Simulation summary

KMoO2F3 (Imma) | r2SCAN shifted to the HSE06 gap | a-axis refractive index at 589 nm 1.85 | index of refraction for b-polarized light (589 nm) 1.58 | refractive index nc at 589 nm 1.70
Ba2ReF8 (C2/m) | r2SCAN meta-GGA | ΔEf -3.4 eV atom⁻¹
sodium aluminium sulfate (NaAl(SO4)2) (C2/m) | r2SCAN meta-GGA | conduction-band density-of-states effective mass 0.53 m_e | effective density of states in the conduction band at room temperature 9.8e+18 cm^-3 | energy separation between the two lowest conduction bands 1.56 eV | effective hole mass 2.2 m_e | DOS effective mass m*_DOS (holes) 3.3 m_e | effective density of states in the valence band at room temperature 1.5e+20 cm^-3
CsRb2AlS3 (C2/m) | r2SCAN+rVV10 shifted to the HSE06 gap | long-wavelength index of refraction 1.88 | electronic part of the relative permittivity (εel) 3.53 | index of refraction at 589 nm 1.93 | birefringence Δn at long wavelengths 0.040 | birefringence Δn at 589 nm 0.048 | Abbe number Vd 23
Ti3Pt2Ga (P4/mmm) | r2SCAN meta-GGA | dNN(Ti–Pt) 2.76 Å | shortest Ga–Ga bond length 2.82 Å
Eu2RuRh4B4 (Fmmm) | r2SCAN meta-GGA | avg. Bader vol. (Eu) 17.5 Å^3 | avg. Bader vol. (Ru) 17.6 Å^3 | avg. Bader vol. (Rh) 16.2 Å^3 | avg. Bader vol. (B) 8.9 Å^3
Pd5GaSe (P4/mmm) | r2SCAN meta-GGA | bare intraband plasma frequency ħω_p 3.33 eV | localized surface plasmon resonance quality factor −ε1/ε2 at 633 nm 0.45 | solar absorptance αs (opaque) 38 % | daylight transmission at 10 nm thickness 23 % | hyperbolic spectral bandwidth Δ(ħω) 0.00 eV | absorptive part ε2 of the interband dielectric function averaged from 800 to 2500 nm 42
ScMgIr4Ga2 (P4/mmm) | r2SCAN meta-GGA | interband imaginary permittivity ε″ at 3 eV 10 | interband imaginary permittivity ε″ at 5 eV 11